With optB88-vdW on rev-vdW-DF2 geometries, we obtain for an ordered monolayer of the thiol C12H26S (R-SH → RS* + ½ H2, R = dodecyl) on bare Ni(111) (5.5 molecules per nm², 2 per cell) (remark: not checked against measurements; uncertain by about 0.2 μB; not fully relaxed) a m_spin(coated FM slab) − m_spin(uncoated FM slab) of -0.3 μB per molecule.